[DFT-r2SCAN] tetragonal La₂ScSn₂ in P4/mbm: Sc NQCC (absolute value) = 17.0 MHz, highest NQR transition frequency for Sc = 3.64 MHz, Sn-site V_zz = 15.4 ×10²¹ V/m², Sn quadrupolar asymmetry parameter η_Q = 0.28
[DFT-r2SCAN] tetragonal ordered BaMg₀.₅Zn₀.₅ in P4/mmm: Ba-site V_zz = -0.18 ×10²¹ V/m², Ba quadrupolar asymmetry parameter η_Q = 0.00, Ba NQCC (absolute value) = 1.02 MHz, highest NQR transition frequency for Ba = 0.508 MHz, Mg-site V_zz = -0.03 ×10²¹ V/m², Zn-site V_zz = 0.25 ×10²¹ V/m²
[r²SCAN+U] monoclinic KCaPu₂Br₈ in P2/m: Pu local moment = 5.22 μ_B
[r²SCAN+rVV10] orthorhombic KZr₂Te₆ in Amm2: CIE 1976 lightness = 64, CIELAB a* = 3, CIE 1976 b* coordinate = -4, C* (CIELAB color) = 5
[DFT-r2SCAN] orthorhombic Sc₇Sn₃ in Immm: magnetization M = 0.6 Bohr magnetons per atom
[DFT-r2SCAN] hexagonal ScZnSn in P6₃/mmc: C_abs/V of a small sphere in water (400–700 nm) = 13 μm²/μm³, C_abs/V of a small sphere in water (700–1350 nm) = 3.2 μm²/μm³
[r²SCAN+rVV10] hexagonal CsAs in P-62m: mean Bader atomic volume of cesium = 37.5 Å^3, mean Bader atomic volume of arsenic = 36.7 Å^3
[DFT-r2SCAN] hexagonal Hf₃Pd₂AuAl₃ in P-62m: unscreened plasma energy of the conduction electrons = 2.94 eV, lowest principal unscreened plasma frequency = 2.03 eV, lowest plasmon energy ħω_pl = 15.96 eV, solar absorptance of an opaque sample = 42 %, T_vis of a 10 nm film = 22 %, hyperbolic spectral bandwidth Δ(ħω) = 0.00 eV
[r²SCAN+rVV10] Rb3HTe in Pm-3m: mean Bader atomic volume of rubidium = 29.6 Å^3, mean Bader atomic volume of hydrogen = 15.0 Å^3, mean Bader atomic volume of tellurium = 66.5 Å^3
[r²SCAN+U] monoclinic La₂CuFeO₆ in C2/m: average volume per atom = 12 Å^3/atom
[DFT-r2SCAN] Zr3Ti2TaN6 in C2/m: Ti-site V_zz = -0.22 ×10²¹ V/m², Ti quadrupolar asymmetry parameter η_Q = 0.31, Ti NQCC (absolute value) = 1.32 MHz, highest NQR transition frequency for Ti = 0.281 MHz, Ta-site V_zz = 1.58 ×10²¹ V/m², Ta quadrupolar asymmetry parameter η_Q = 0.45
[DFT-r2SCAN] cubic La₃Cu₄Al₄ in I-43m: ε_1 at 633 nm = 2.5, ε″(633 nm) = 24